First-principles data

According to r2SCAN+rVV10, a (010)-oriented orthorhombic CoPtGeSi surface in No. 26 (18.1-Å-thick slab) has an electronic DOS in a window of about ±0.2 eV centered on the Fermi energy of 0.289 states/eV per atom.
At the rev-vdW-DF2 level, rhombohedral Ge₂C₃ in No. 160 shows an electronic DOS in a window of about ±0.2 eV centered on the Fermi energy of 0.130 states/eV per atom.